DFT results

With r²SCAN+rVV10 on rev-vdW-DF2 geometries, we obtain for an ordered monolayer of the thiol C12H26S (R-SH → RS* + ½ H2, R = dodecyl) on bare Co(0001) surface (packing density 5.44 molecules/nm², 2 per supercell) (remark: not checked against measurements; uncertain by about 0.2 μB) an adsorbate-induced shift in the spin moment of the FM slab of 0.1 μB per molecule.

Calculations on an ordered monolayer of the carboxylic acid C12H24O3 (R-COOH → RCOO* + ½ H2, R = 11-hydroxyundecyl) on bare Ni(111) (4.81 molecules per nm², 1 per cell) with BEEF-vdW on rev-vdW-DF2 geometries (remark: not checked against measurements; uncertain by about 0.2 μB) yield an adsorbate-induced shift in the spin moment of the FM slab of 0.2 μB per molecule.